DFT results

tetragonal AgBiOSe (space group P4/nmm, no. 129) by MACE-MPA-0 (machine-learned potential) (remark: without LO-TO splitting) => maximum zone-center phonon frequency (no LO-TO splitting) 385 cm-1
orthorhombic Mg$_{3}$MnN$_{3}$ (space group Cmcm, no. 63), N-site P (P$_{N}$) (6-fold site), 1 in 12 by HSE06 => unit-cell parameter a 8.212 Å, unit cell dimension b 10.13 Å, lattice constant c 4.300 Å, d$_{avg}$ (doped site to nearest atom) 2.139 Å, relative change in volume per atom 10.71 %
(100)-oriented monoclinic Ti$_{2}$IrO$_{5}$ surface (space group C2/m, no. 12), 9.6 Å film by MACE-MPA-0 (machine-learned potential) => surface formation energy 0.35 J/m²
monoclinic Mg$_{6}$ZnAl (space group C2/m, no. 12), neutral Mg vacancy defect (v$_{Mg}$) (next to 2 Al, 8 Mg and 2 Zn), 32-atom cell, from the pure elements by SCAN (remark: doubtful: it includes the strain energy of another functional's geometry) => E$_{f}$ 0.80 eV
BaZnGa (space group Pnma), (010) surface, 9.7 Å film by vdW-DF2 => electronic density of states near the Fermi level (within about 0.2 eV) 0.603 states/eV per atom
tetragonal BaZrO$_{3}$ (space group I4/mcm, no. 140), O-site C (C$_{O}$) (6-fold site), 16.7% C by WC => computed energy gap between occupied and unoccupied states 0.000 eV
TaSn$_{2}$S$_{4}$Se$_{2}$, S-site Cl (Cl$_{S}$) (next to 3 Sn) in a sheet, 1 in 12 by HSE06 => work function 5.28 eV
(100)-oriented monoclinic PtPd$_{6}$Ag$_{2}$ surface (space group C2/m, no. 12), 16.6 Å film by r2SCAN => surface formation energy 1.53 J/m²